Calculated properties

When the band of the torsion of OH bonded to Si (mixed with the antisymmetric Ru-C stretch of C bonded to O and Ru; one mode per cell) at the reacting site after the step Ru(chd)(CO)3 → Ru(chd)(CO)2* + CO (chd = 1,3-cyclohexadiene) on hydroxylated α-cristobalite SiO2(101) (single silanols, 4.9 OH/nm²) (1.6 nm² supercell) is calculated with rev-vdW-DF2 (remark: not checked against measurements; the product may have lower forms), the per-cell infrared absorption intensity for light polarized normal to the surface is 1.7 km/mol.